First-principles data

Formula & Space group & Functional & Nearest neighbours (V–C) [Å] & Nearest neighbours (Mo–C) [Å] \\
\hline
V$_{2}$Mo$_{2}$C$_{3}$ & C2/m & r2SCAN & 2.01 & 2.08 \\